C16H6Cl2N4 [P21/c], at 4 GPa
functional: r2SCAN+D3(BJ)
lattice parameter a: 3.413 Å
lattice parameter b: 18.24 Å
c lattice constant: 8.814 Å
mass density: 2.045 g/cm3
⟨dNN⟩: 1.250 Å
shortest H–neighbor distance in the first coordination shell: 1.078 Å

C11b niobium disilicide
functional: r²SCAN
lattice parameter a: 3.272 Å
c lattice constant: 8.201 Å
mass density: 5.640 g/cm3
⟨dNN⟩: 2.679 Å
shortest Nb–neighbor distance in the first coordination shell: 2.695 Å
longest Nb bond length in the first coordination shell: 2.718 Å
experimental value: NbSi2 (P6222): density 5.45 g/cm³ (pycnometric, pycnometry)

ordered Mg0.5Zn0.5S [P-4m2, tetragonal], (001)-plane biaxial strain: -0.75%
functional: PBEsol
lattice parameter a: 3.853 Å
c lattice constant: 5.585 Å
mass density: 3.081 g/cm3
⟨dNN⟩: 2.357 Å
shortest Zn–neighbor distance in the first coordination shell: 2.334 Å
longest Zn bond length in the first coordination shell: 2.334 Å

Hf4ZrRh [P4/mmm]
functional: r²SCAN
lattice parameter a: 3.223 Å
c lattice constant: 11.93 Å
mass density: 12.17 g/cm3
⟨dNN⟩: 2.963 Å
shortest Rh–neighbor distance in the first coordination shell: 2.806 Å
longest Rh bond length in the first coordination shell: 2.806 Å

C6H6BFO2 [P2_1/c, monoclinic]
functional: HSE06+D3
lattice parameter a: 5.625 Å
lattice parameter b: 4.961 Å
c lattice constant: 22.06 Å
mass density: 1.510 g/cm3
⟨dNN⟩: 1.128 Å
lattice parameter β (conventional cell): 89.92 deg

FeCo3Pt4Ni6 [Pm, monoclinic]
functional: r²SCAN
lattice parameter a: 4.529 Å
lattice parameter b: 2.637 Å
c lattice constant: 14.66 Å
mass density: 13.02 g/cm3
⟨dNN⟩: 2.503 Å
lattice parameter β (conventional cell): 96.31 deg

K3Na2AuO2Te [P-4m2, tetragonal], (001)-plane biaxial strain: -1%
functional: HSE06
lattice parameter a: 5.084 Å
c lattice constant: 9.264 Å
mass density: 3.606 g/cm3
⟨dNN⟩: 2.474 Å
shortest O–neighbor distance in the first coordination shell: 1.995 Å
longest O bond length in the first coordination shell: 1.995 Å

Ag5PdAl [P1, triclinic], at 12 GPa
functional: r²SCAN
lattice parameter a: 4.735 Å
lattice parameter b: 4.854 Å
c lattice constant: 4.866 Å
mass density: 10.48 g/cm3
⟨dNN⟩: 2.704 Å
shortest Pd–neighbor distance in the first coordination shell: 2.659 Å